Computed values

1. H-terminated Si(111) (one H per top-layer Si atom), surface Si atom (bonded to 2 Si, and to 2 Cl of the adsorbate; 0.7 Å above the adsorbate-free surface's top heavy atom) beside reacted Cl2 (split into 2 × Cl (on Si)), surface coverage 0.87 nm⁻²: r2SCAN+rVV10 (remark: other products may be lower) bond length Si-Si 2.38 Å, shortest bond length Si-Cl (to the adsorbate) 2.09 Å, longest bond length Si-Cl (to the adsorbate) 2.11 Å
2. Si$_{0.5}$Ge$_{0.5}$(100)-(2×1):H with one H per dimer atom, surface Si atom (bonded to Si and Ge, and to 2 O of the adsorbate; level with the adsorbate-free surface's top heavy atom) beside intact adsorbed O3, surface coverage 0.82 nm⁻²: r2SCAN+rVV10 (remark: one random arrangement of the alloy; at best metastable, as a reacted form is lower; a bond of the surface opens) bond length Si-Si 2.35 Å, bond length Si-Ge 2.39 Å, bond length Si-O (to the adsorbate) 1.70 Å